According to HISS, defect complex of an oxygen vacancy and an added hydrogen atom near the a-Al2O3/a-In3GaZn2O8 heterointerface (depth in a-Al2O3 = 5.2 Å, relative to interface 1) (remark: one site in one model; a nearby site is lower; a lower state of another sort isn't counted; a lower structure may be missing; the passivant doesn't stay bonded at the defect; includes a wider rearrangement of the stack; not checked against measurements) has a passivation reaction energy (negative if exothermic) exchanging atoms with H2 molecules (Fermi level at mid-gap of amorphous In3GaZn2O8) of -2.51 eV. At the scalar-relativistic r²SCAN level, an isolated pair of neutral P and Ag atoms (lowest electronic state found, classical scattering by the repulsive part of the potential, Ag striking P at rest, by laboratory energy) (remark: not checked against measurements) shows a nuclear stopping cross section (at 448 eV) of 575 eV Å², a nuclear stopping cross section (at 1345 eV) of 1080 eV Å², a nuclear stopping cross section (at 4483 eV) of 1880 eV Å² and a nuclear stopping cross section (at 13448 eV) of 2720 eV Å². According to binary-encounter-Bethe (BEB) theory on Hartree-Fock orbitals with an ωB97M-V threshold, gaseous NbF2Cl3 (name: trichlorodifluoroniobium) (remark: not checked against measurements; Hartree-Fock's electronic state may differ from DFT's) has a total electron-impact ionization cross section at 200 eV of 11.0 Å², a total electron-impact ionization cross section at 500 eV of 6.73 Å² and a total electron-impact ionization cross section at 1000 eV of 4.15 Å². At the DFT (r2SCAN) level, a freestanding (111) thin film (t = 1.18 nm) of Al3Sc (scandium trialuminide) in Pm-3m, cubic (5 layers of atoms, upper face decorated with ordered oxygen adatoms (3.5 nm⁻²), J ∥ [1-21], T = 300 K) (remark: not checked against measurements) shows a ballistic conductance per width (Fermi level shifted by -0.2 eV) of 5.83 G₀/nm, a ballistic conductance per width (Fermi level shifted by -0.1 eV) of 5.36 G₀/nm, a ballistic conductance per width (Fermi level shifted by +0.1 eV) of 5.16 G₀/nm and a ballistic conductance per width (Fermi level shifted by +0.2 eV) of 5.18 G₀/nm. According to r²SCAN+rVV10//rev-vdW-DF2, the reaction SiH* → H* + Si* on Si-terminated HfSi(210) (axes b < c < a) (remark: not checked against measurements) has a reaction energy (each species adsorbed separately) of -0.16 eV. According to r²SCAN+rVV10, Pca2_1 ZrO2:(Gd,Ga) with 3.12% Gd and 3.12% Ga on the cation sublattice and 1.56% charge-compensating V_O on the O sublattice (unstressed, one Zr30GdGaO63 SQS, uniform polarization inversion, SA-type oxygen displacement across the cation planes, Pbcm structure on the path) has a mean travel of the anions relative to the cations of 0.733 Å and an effective charge of an anion over its travel of -2.01 e. According to HSE06 on r²SCAN+rVV10 geometries, polar orthorhombic (Pca21) ZrO2 with Ti on 3.12% of the cation sites (stress-free, one quasi-random Zr31TiO64 cell, uniform polarization reversal through the tetragonal structure) (remark: not checked against measurements) has a switching barrier of 35.0 meV per formula unit. At the r²SCAN-D4//ωB97X-D3(BJ) level, the gas-phase DEA reaction SiHFCl + e⁻ → SiFCl⁻ + H (remark: not checked against measurements) shows a thermochemical threshold energy at 0 K of 1.17 eV.